formula; symmetry; theory; net moment [μB per atom]
ordered NaAgBr1.5Cl0.5; P4/mmm, No. 123; PBEsol; 0.00
Cr1 S4 Sn1 Tl1; Pm, No. 6; r²SCAN+rVV10; 0.00
Zr3ReIn2; P4/mmm; PBEsol; 0.00
Be1 C2 N3 Te1; C2/m, No. 12; r²SCAN+rVV10; 0.00
Li2B4O7; I41cd; r²SCAN+rVV10; 0.00
Pb2 Y1; Cmcm, No. 63; r2SCAN; 0.00
Ca(IO3)2 (calcium iodate); P21, No. 4; r2SCAN; 0.00
Cl2 I3 Sc1; C2/m, No. 12; r²SCAN+rVV10; 0.00
2H-niobium disulfide; P63/mmc, No. 194; rev-vdW-DF2; 0.00
ThGe2 (thorium digermanide); Cmmm, No. 65; r2SCAN; 0.00
B1 Be1 Mo1; P-6m2, No. 187; r2SCAN; 0.00
Ac2 O6 Te1 Th2; P4/nmm, No. 129; r2SCAN; 0.00
I1 Na1 O6 Sr2; P21/c, No. 14; r2SCAN; 0.00
Cs2 O3 Pb2; R3m, No. 160; r2SCAN; 0.00
Ca2ZnBiAs; Cmc21; r2SCAN; 0.00
Cs1 Cu2 P1; P4/nmm, No. 129; r²SCAN+rVV10; 0.00